First-principles data

| Formula | Space group | Theory | Result |
|---|---|---|---|
| Mg-Ag-In compound Mg2AgIn | P4/mmm, No. 123 | DFT-r2SCAN | volume 20.2 Å³/atom |
| gallium rhodium chloride GaRhCl6 | C2, No. 5 | r2SCAN+rVV10 shifted to the HSE06 gap | photon energy at which the direct absorption coefficient reaches 1 μm⁻¹ 3.64 eV; theoretical absorption onset relative to the band gap 0.17 eV; photon energy at which the direct absorption coefficient reaches 10 μm⁻¹ 3.77 eV; α_direct at λ = 589 nm 0.00 per μm; ideal PCE at 0.5 μm absorber thickness (direct transitions only) 0.8 % |
| erbium silicide ErSi | Pnma, No. 62 | DFT-r2SCAN | 5d orbital population per Er atom (occupied states) 2.2; DOS-weighted average of E − E_F over occupied Er 5d states -2.27 eV; 3p orbital population per Si atom (occupied states) 2.9; DOS-weighted average of E − E_F over occupied Si 3p states -3.17 eV |
| chromium vanadium oxide CrVO5 | Pnma, No. 62 | r2SCAN+U | minimum V–O interatomic distance 1.62 Å; minimum Cr–O interatomic distance 1.63 Å |